First-principles data

compound; space group; system; theory; remark; result; expt.
PbSnS2; #25; -; CHGNet 0.3.0 (machine-learned potential); "doubtful; without LO-TO splitting"; top zone-centre optical mode 110 cm⁻¹; -
Ga2AlN3; P3m1; P3m1 order with 17% unlike pairs; WC; doubtful: it includes the strain energy of another functional's geometry; formation energy -0.81 eV/atom; -
Ti3V2Si3; #193; under biaxial strain of -3% in the (10-10) plane, other dimensions fixed; PET-OMAD-S (machine-learned potential); -; "strain-induced change in total energy 30.49 meV atom⁻¹; mean in-plane normal stress in the tension-positive convention -12.42 GPa"; -
thorium disilicide (ThSi2); #139; -; PET-OMat-S (machine-learned potential); -; formation energy -0.27 eV/atom; ThSi2 (phase not stated): formation enthalpy = -0.577 eV/atom
PtAu; R-3m; -; DFT-PBEsol; -; θD^el 216.8 K; -
TiSnS4; #156; -; PBE+rVV10L; -; calculated lowest direct bandgap 0.566 eV; -
NaLiBa2Pd2H6; P-3m1; -; DFT-PBE; -; "a 5.970 Å; lattice parameter c 6.024 Å; ρ_calc 4.676 g/cc; mean nearest-neighbor separation 2.044 Å"; -
MgPbSe2; #166; -; MACE-MPA-0 (machine-learned potential); -; formation energy -0.87 eV/atom; -